At the PBEsol ΔSCF on r²SCAN+rVV10 geometries level, an I atom (bonded to Si) of intact adsorbed SiI4 on O(2×2)/Ru(0001) surface with hcp-site O at 1/4 ML coverage (0.99 nm⁻² coverage) (remark: its lab check passed, but had no case like this; at best metastable, as a reacted form is lower; a charge-transfer final state, so the main line may lie higher) shows a core-level I 3d5/2 binding energy (from the Fermi level, calibrated to one measured line) of 619.27 eV.
According to r²SCAN on r²SCAN+rVV10 geometries, a Ru atom (bonded to 4 O, and to 2 O of the surface) of intact adsorbed RuO4 on hydroxylated (-111) facet of m-HfO₂ bearing 2.3 terminal and 2.3 bridging OH groups plus 2.3 adsorbed H₂O per nm² (0.76 nm⁻² coverage) (remark: a bond of the surface opens) has a Bader charge of Ru (ground state) of 2.26 e.
At the transition-state theory on rev-vdW-DF2//r²SCAN+rVV10 level, the ligand transfer F* + Zn(CH3)2 → CH3* + ZnF(CH3), which hands CH3 to the added Al atom (originally bonded to 5 F) on α-AlF₃(01-12) with one extra AlF₃ formula unit (in-plane supercell area: 1.92 nm2) (remark: r2SCAN+rVV10 missed its lab check on barriers; the products lie above the transition state) shows a log10 of the rate of crossing the barrier in s⁻¹ (from the gas at 1 Torr, per free site, 150 °C) of -5.4, a log10 of the rate of crossing the barrier in s⁻¹ (from the gas at 1 Torr, per free site, 250 °C) of -4.0, a log10 of the rate of crossing the barrier in s⁻¹ (from the gas at 1 Torr, per free site, 350 °C) of -3.1, a log10 of the rate constant of crossing the barrier in s⁻¹ (from the adsorbed state, 150 °C) of -0.2, a log10 of the rate constant of crossing the barrier in s⁻¹ (from the adsorbed state, 250 °C) of 2.5 and a log10 of the rate constant of crossing the barrier in s⁻¹ (from the adsorbed state, 350 °C) of 4.3.
According to HSE06+D3(BJ), an O vacancy near the interface between amorphous SiO₂ and monolayer MoS₂, SiO₂ on top (8.0 Å into the amorphous SiO2 from interface 1, total charge 0, reaction: Si-Si + H2 → Si-H + H-Si) (remark: one path at one site in one model; may include a change elsewhere in the stack; not checked against measurements) has a forward barrier of 2.13 eV, a reverse barrier of 3.11 eV and a reaction energy (final less initial state) of -0.98 eV.